Computed values

zinc-blende InP [F-43m], C on P's site next to S on P's site, charge 0, atom: In with 1 C at 2.21 Å, 2 P at 2.58 Å and 1 S at 2.75 Å, 2.2 Å from the defect / PBEsol ΔSCF on r²SCAN geometries (remark: such values missed their lab check, which had only other elements; one k-point can split like atoms by about 0.3 eV) / core-level In 3d binding-energy shift (relative to the perfect crystal) 0.07 eV
amorphous In-Ga-Zn oxide (In:Ga:Zn = 1:2:1), In atom (with a share of the trapped electrons; neighbours O at 2.04, 2.17 and 2.20 Å; nearest metal Ga at 2.85 Å; 1.79 Å from the defect) at an O vacancy (charge 0; the missing O was bonded to 1 In, 1 Ga and 1 Zn; nearest metals Ga at 1.7 Å, In at 1.8 Å, Zn at 1.9 Å, Ga at 3.7 Å and In at 4.0 Å) / HSE06 ΔSCF on r²SCAN geometries (remark: not checked against measurements; a learned potential made the glass) / core-level In 3d binding-energy shift (relative to its element's mean in the defect-free film) -0.16 eV
amorphous InGaZnO4 (cooled at 3 K/ps), In atom (neighbours O at 2.01, 2.02, 2.12, 2.33 and 2.43 Å; nearest metal In at 3.14 Å; 3.89 Å from the defect) at interstitial H (charge +1; as a hydroxyl; nearest metals Ga at 2.3 Å, Ga at 2.6 Å, In at 2.8 Å, Zn at 2.9 Å and In at 3.0 Å) / HSE06 ΔSCF on r²SCAN geometries (remark: not checked against measurements; a learned potential made the glass; includes a lasting rearrangement of the glass; without the cell's charged background, about 0.2 eV higher per unit of positive charge) / core-level In 3d binding-energy shift (relative to its element's mean in the defect-free film) -0.06 eV
amorphous HfO2 on amorphous In2O3, In atom (bonded to 5 O at 2.08 to 2.15 Å; 3.3 Å from the defect's centre; 1.4 Å into the amorphous In2O3 from the interface) at an O vacancy with 2 La in place of 2 Hf beside it (charge +2; 1.5 Å into the amorphous HfO2 from the interface) in a stack / r²SCAN ΔSCF on HSE06 geometries (remark: atoms' shifts narrowly missed their lab check; one small model of the interface; includes a wider rearrangement of the stack) / core-level In 3d binding-energy shift (relative to the mean line inside the amorphous In2O3 without the defect) 0.30 eV
amorphous mixed oxide of indium, gallium and zinc in the atomic proportions 2:1:3, In atom (with a share of the trapped electrons; neighbours O at 2.09, 2.14, 2.16 and 2.54 Å; nearest metal Zn at 2.52 Å; 1.72 Å from the defect) at an O vacancy (charge 0; the missing O was bonded to 3 In and 1 Zn; nearest metals In at 1.7 Å, Zn at 1.9 Å, In at 2.5 Å, In at 2.6 Å and In at 3.2 Å) / HSE06 ΔSCF on r²SCAN geometries (remark: not checked against measurements; a learned potential made the glass; includes a lasting rearrangement of the glass) / core-level In 3d binding-energy shift (relative to its element's mean in the defect-free film) -0.69 eV
amorphous mixed oxide of indium, gallium and zinc in the atomic proportions 4:1:1, In atom (with a share of the trapped electrons; neighbours O at 2.01, 2.16 and 2.19 Å; nearest metal In at 2.74 Å; 4.03 Å from the defect) at interstitial H (charge -1; as a hydroxyl; nearest metals In at 2.6 Å, In at 2.7 Å, In at 2.7 Å, In at 3.0 Å and In at 3.1 Å) / r²SCAN ΔSCF (remark: not checked against measurements; a learned potential made the glass; it may ionize in a larger cell; metals trap two of the electrons, and in HSE06 such forms are almost never as stable as charge +1; without the cell's charged background, about 0.2 eV higher per unit of positive charge) / core-level In 3d binding-energy shift (relative to its element's mean in the defect-free film) -0.68 eV
amorphous SiO2 film on amorphous InGaZnO4, In atom (bonded to 5 O at 2.08 to 2.20 Å; 3.4 Å from the defect's centre; 6.4 Å into the amorphous InGaZnO4 from the other interface) at an O vacancy with added 2 H (charge +4; 6.0 Å into the amorphous InGaZnO4 from the interface) in a stack / r²SCAN ΔSCF on HSE06 geometries (remark: atoms' shifts narrowly missed their lab check; one small model of the interface; includes a wider rearrangement of the stack; an unsure alignment; the passivant doesn't stay bonded at the defect) / core-level In 3d binding-energy shift (relative to the same atom without the defect) 0.87 eV
indium zinc oxide (amorphous, 1 In per 3 Zn), In atom (neighbours O at 2.07, 2.09, 2.09, 2.13 and 2.27 Å; nearest metal Zn at 3.03 Å; 2.8 Å from the defect) at interstitial H (charge +1; as a hydroxyl; nearest metals Zn at 2.4 Å, Zn at 2.5 Å, Zn at 2.7 Å, In at 2.8 Å and Zn at 3.0 Å) / r²SCAN ΔSCF (remark: not checked against measurements; a learned potential made the glass; without the cell's charged background, about 0.2 eV higher per unit of positive charge) / core-level In 3d binding-energy shift (relative to its element's mean in the defect-free film) 0.24 eV
amorphous In-Ga oxide (In:Ga = 1:1), In atom (neighbours O at 2.06, 2.10, 2.15, 2.17 and 2.29 Å; nearest metal Ga at 2.96 Å; 3.76 Å from the defect) at an O vacancy (charge +2; the missing O was bonded to 3 Ga; nearest metals Ga at 2.0 Å, Ga at 2.2 Å, Ga at 2.3 Å, Ga at 3.2 Å and In at 3.5 Å) / LAK ΔSCF on r²SCAN geometries (remark: not checked against measurements; a learned potential made the glass; without the cell's charged background, about 0.2 eV higher per unit of positive charge) / core-level In 3d binding-energy shift (relative to its element's mean in the defect-free film) 0.20 eV
In2O3 in the amorphous phase, In atom (neighbours O at 2.06, 2.14, 2.16 and 2.18 Å; H at 1.88 Å; nearest metal In at 3.21 Å; 1.88 Å from the defect) at an O vacancy holding one H (charge +1; as H on metal; the missing O was bonded to 4 In; nearest metals In at 1.9 Å, In at 2.2 Å, In at 2.2 Å, In at 2.7 Å and In at 3.4 Å) / LAK ΔSCF on r²SCAN geometries (remark: not checked against measurements; a learned potential made the glass; without the cell's charged background, about 0.2 eV higher per unit of positive charge) / core-level In 3d binding-energy shift (relative to its element's mean in the defect-free film) 0.29 eV
amorphous mixed oxide of indium, gallium and zinc in the atomic proportions 5:1:6, In atom (neighbours O at 2.13, 2.13, 2.16, 2.19, 2.23 and 2.24 Å; nearest metal Zn at 2.95 Å), melt-quench model no. 6, without defects / HSE06 ΔSCF on r²SCAN geometries (remark: not checked against measurements; a learned potential made the glass) / core-level In 3d binding-energy shift (relative to its element's mean in the defect-free film) -0.34 eV
amorphous In-Zn oxide (In:Zn = 1:1), In atom (with a share of the trapped electrons; neighbours O at 2.13, 2.18, 2.18 and 2.31 Å; nearest metal In at 2.78 Å; 2.52 Å from the defect) at interstitial H (charge -1; as a hydroxyl; nearest metals In at 2.5 Å, In at 2.5 Å, In at 2.7 Å, Zn at 2.8 Å and In at 2.9 Å) / HSE06 ΔSCF on r²SCAN geometries (remark: not checked against measurements; a learned potential made the glass; it may ionize in a larger cell; metals trap two of the electrons, and in HSE06 such forms are almost never as stable as charge +1; without the cell's charged background, about 0.2 eV higher per unit of positive charge) / core-level In 3d binding-energy shift (relative to its element's mean in the defect-free film) -0.45 eV
amorphous mixed oxide of indium, gallium and zinc in the atomic proportions 2:1:2, In atom (neighbours O at 2.18, 2.18, 2.19 and 2.22 Å; H at 1.89 and 2.10 Å; nearest metal Zn at 3.00 Å; 1.89 Å from the defect) at an O vacancy holding two H (charge 0; as two H on metals; the missing O was bonded to 3 In and 1 Zn; nearest metals In at 2.0 Å, Zn at 2.1 Å, In at 2.2 Å, In at 2.3 Å and Zn at 3.6 Å) / r²SCAN ΔSCF (remark: not checked against measurements; a learned potential made the glass) / core-level In 3d binding-energy shift (relative to its element's mean in the defect-free film) 0.14 eV
amorphous mixed oxide of indium, gallium and zinc in the atomic proportions 3:2:1, In atom (with a share of the trapped electrons; neighbours O at 2.15, 2.25, 2.27, 2.42 and 2.46 Å; nearest metal Ga at 2.98 Å; 1.86 Å from the defect) at an O vacancy (charge 0; the missing O was bonded to 2 In and 1 Ga; nearest metals In at 1.7 Å, In at 1.9 Å, Ga at 2.6 Å, Ga at 3.1 Å and Ga at 3.4 Å) / r²SCAN ΔSCF (remark: not checked against measurements; a learned potential made the glass) / core-level In 3d binding-energy shift (relative to its element's mean in the defect-free film) -0.39 eV
indium gallium oxide (amorphous, 1 In per 2 Ga), In atom (neighbours O at 2.08, 2.10, 2.14, 2.17 and 2.34 Å; nearest metal Ga at 2.98 Å; 2.14 Å from the defect) at an O vacancy (charge +2; the missing O was bonded to 2 In and 1 Ga; nearest metals Ga at 2.0 Å, In at 2.1 Å, In at 2.5 Å, In at 3.0 Å and In at 3.2 Å) / LAK ΔSCF on r²SCAN geometries (remark: not checked against measurements; a learned potential made the glass; without the cell's charged background, about 0.2 eV higher per unit of positive charge) / core-level In 3d binding-energy shift (relative to its element's mean in the defect-free film) 0.65 eV
amorphous In-Zn oxide (In:Zn = 2:1), In atom (neighbours O at 2.08, 2.10, 2.11, 2.14 and 2.63 Å; H at 1.98 Å; nearest metal In at 3.31 Å; 1.98 Å from the defect) at an O vacancy holding two H (charge +2; as one H on metal and a hydroxyl; the missing O was bonded to 3 In and 1 Zn; nearest metals In at 2.1 Å, In at 2.1 Å, In at 2.6 Å, Zn at 2.9 Å and In at 3.2 Å) / r²SCAN ΔSCF (remark: not checked against measurements; a learned potential made the glass; without the cell's charged background, about 0.2 eV higher per unit of positive charge) / core-level In 3d binding-energy shift (relative to its element's mean in the defect-free film) -0.18 eV
indium gallium oxide (amorphous, 2 In per 1 Ga), metal atom (of those within 4 Å) whose 1s level changes most at interstitial H (charge +1) / LAK ΔSCF on r²SCAN geometries (remark: not checked against measurements; a learned potential made the glass; without the cell's charged background, about 0.2 eV higher per unit of positive charge; some sites include a lasting rearrangement of the glass) / core-level In 3d binding-energy shift (relative to its element's mean in the defect-free film, mean over 19 sites where that is In) 0.19 eV / core-level In 3d binding-energy shift (relative to its element's mean in the defect-free film, lowest of 19 sites where that is In) -0.24 eV / core-level In 3d binding-energy shift (relative to its element's mean in the defect-free film, highest of 19 sites where that is In) 0.53 eV / core-level In 3d binding-energy shift (relative to its element's mean in the defect-free film, mean over the 5 sites where it's bonded to 5 O) 0.20 eV / core-level In 3d binding-energy shift (relative to its element's mean in the defect-free film, mean over the 14 sites where it's bonded to 6 O) 0.19 eV
indium zinc oxide (amorphous, 5 In per 1 Zn), In atom (neighbours O at 2.10, 2.12, 2.16, 2.17, 2.18 and 2.37 Å; nearest metal Zn at 3.14 Å), melt-quench model no. 6, without defects / LAK ΔSCF on r²SCAN geometries (remark: not checked against measurements; a learned potential made the glass) / core-level In 3d binding-energy shift (relative to its element's mean in the defect-free film) -0.38 eV
amorphous mixed oxide of indium, gallium and zinc in the atomic proportions 1:3:2, In atom (with a share of the trapped electrons; neighbours O at 2.06, 2.24 and 2.30 Å; nearest metal In at 2.91 Å; 1.34 Å from the defect) at an O vacancy (charge 0; the missing O was bonded to 2 In and 1 Ga; nearest metals In at 1.3 Å, In at 1.8 Å, Ga at 2.9 Å, Zn at 3.3 Å and Zn at 3.5 Å) / r²SCAN ΔSCF (remark: not checked against measurements; a learned potential made the glass) / core-level In 3d binding-energy shift (relative to its element's mean in the defect-free film) -0.22 eV
monoclinic HfO2 [P21/c], S–In defect pair (SO–InHf), charge +1, on the O site with 3 Hf at 2.04 to 2.14 Å, atom: In with 6 O at 2.05 to 2.47 Å and 1 S at 2.42 Å, part of the defect / r²SCAN ΔSCF (remark: such values missed their lab check, which had only other elements) / core-level In 3d binding-energy shift (relative to In on Hf's site at charge -1) 0.77 eV / initial-state part of the In 3d shift (relative to In on Hf's site at charge -1) 0.98 eV / final-state (screening) part of the In 3d shift (relative to In on Hf's site at charge -1) -0.21 eV
amorphous In-Ga oxide (In:Ga = 3:1), In atom (neighbours O at 2.11, 2.14, 2.27, 2.28 and 2.37 Å; H at 1.84 Å; nearest metal Ga at 3.30 Å; 1.84 Å from the defect) at interstitial H (charge -1; as H on metal; nearest metals In at 1.8 Å, In at 2.1 Å, In at 2.8 Å, In at 2.9 Å and In at 3.5 Å) / LAK ΔSCF on r²SCAN geometries (remark: not checked against measurements; a learned potential made the glass; usually not the lowest form at this charge; without the cell's charged background, about 0.2 eV higher per unit of positive charge) / core-level In 3d binding-energy shift (relative to its element's mean in the defect-free film) 0.00 eV
amorphous mixed oxide of indium, gallium and zinc in the atomic proportions 5:1:3, In atom (with a share of the trapped electrons; neighbours O at 2.18, 2.19, 2.28, 2.31 and 2.52 Å; nearest metal In at 2.91 Å; 1.89 Å from the defect) at an O vacancy with one H 2.5 Å away (charge -1; as H on metal; the missing O was bonded to 2 In, 1 Ga and 1 Zn; the metals nearest to the vacant site are In at 1.8 Å, In at 1.9 Å, In at 2.7 Å, In at 3.3 Å and Ga at 3.6 Å) / HSE06 ΔSCF on r²SCAN geometries (remark: not checked against measurements; a learned potential made the glass; it may ionize in a larger cell; metals trap two of the electrons, and in HSE06 such forms are almost never as stable as charge +1; without the cell's charged background, about 0.2 eV higher per unit of positive charge) / core-level In 3d binding-energy shift (relative to its element's mean in the defect-free film) -0.44 eV
amorphous mixed oxide of indium, gallium and zinc in the atomic proportions 4:2:3, nearest metal to an H on metal at an O vacancy holding one H (charge -1; with two electrons trapped on metals) / LAK ΔSCF on r²SCAN geometries (remark: not checked against measurements; a learned potential made the glass; without the cell's charged background, about 0.2 eV higher per unit of positive charge; most sites may ionize in a larger cell; some sites include a lasting rearrangement of the glass; most sites are probably less stable than at charge +1) / core-level In 3d binding-energy shift (relative to its element's mean in the defect-free film, mean over 6 sites where that is In) 0.13 eV / core-level In 3d binding-energy shift (relative to its element's mean in the defect-free film, lowest of 6 sites where that is In) -0.29 eV / core-level In 3d binding-energy shift (relative to its element's mean in the defect-free film, highest of 6 sites where that is In) 0.51 eV
indium zinc oxide (amorphous, 1 In per 5 Zn), In atom (neighbours O at 2.14, 2.17, 2.23, 2.31 and 2.34 Å; H at 1.81 Å; nearest metal Zn at 2.75 Å; 1.81 Å from the defect) at interstitial H (charge -1; as H on metal; nearest metals In at 1.8 Å, Zn at 1.8 Å, Zn at 2.8 Å, Zn at 2.9 Å and Zn at 3.0 Å) / HSE06 ΔSCF on r²SCAN geometries (remark: not checked against measurements; a learned potential made the glass; usually not the lowest form at this charge; without the cell's charged background, about 0.2 eV higher per unit of positive charge) / core-level In 3d binding-energy shift (relative to its element's mean in the defect-free film) -0.45 eV